Calculated properties

1. Ti5VC5 [C2/m], interstitial Co: r2SCAN meta-GGA binding energy of a single interstitial Co atom -2.83 eV, relaxation volume of one Co interstitial 9.3 Å3, change in total magnetic moment of the cell on adding one Co atom 0.00 μ_B